DFT results

According to r²SCAN+rVV10, a free-standing (001) slab of monoclinic (P21/c) HfO$_2$ with 6 cation layers (2×1 cell, bare, 2 Al_Hf + 1 V_O per 53 Å² cell, dopants in the second cation layer) (remark: not checked against measurements) has an average effective coordination number of Al of 4.1 and a nearest oxygen vacancy–aluminum distance of 3.59 Å.